First-principles data

| Compound | Method | Remark | Adatom hop rate per path along the second-easiest diffusion direction at 25 °C [s⁻¹] | Adatom hop rate per path along the second-easiest diffusion direction at 100 °C [s⁻¹] | Adatom hop rate per path along the second-easiest diffusion direction at 250 °C [s⁻¹] | Adatom hop rate per path along the second-easiest diffusion direction at 400 °C [s⁻¹] |
|---|---|---|---|---|---|---|
| Cl monomer on W(100) | transition-state theory on PBEsol with r2SCAN+rVV10's prefactor | the same calculation in r2SCAN+rVV10 missed its lab check on barriers | 630000 | 1.6e+07 | 6.8e+08 | 5.3e+09 |